Computed values

compound; symmetry; system; theory; remark; result
monoclinic MgCd2STe2; C2; -; HSE06; -; computed VBM–CBM gap 1.24 eV
rhombohedral CaCuF6; R-3; (0001) biaxial strain, ε = -1.6%; r²SCAN+D3(BJ)-ATM; doubtful: the average over energy may be far from the value at the Fermi level itself, and can even change the other way; average DOS within approximately ±0.2 eV of the Fermi level 0.619 states/eV per atom
BaEu4Ca; P4/mmm; -; SevenNet-l3i5 (machine-learned potential); without LO-TO splitting; highest Γ-point phonon frequency 110 cm-1
monoclinic SrPb2O2I2; C2/m; (001) biaxial strain, ε = +2%; HSE06; -; computed Eg^dir 3.433 eV